DFT results

ωB97M-V/SMD//B3LYP-D4 with no outer waters run on [Mn(C2H3O2)(H2O)5]2+ (solvent: water), octahedral, quintet, ligand bound by 1 carboxyl O; ligand, in any protonation state: acetate finished: IAO-derived charge on the manganese atom = 1.75 e, IAO charge on the ethanoate ligand = -0.46 e, mean net charge per inner-sphere water molecule in the intrinsic atomic orbital basis = 0.14 e, charge of the most positive hydrogen atom in the intrinsic atomic orbital basis = 0.458 e, unpaired spin population on the Mn atom = 3.88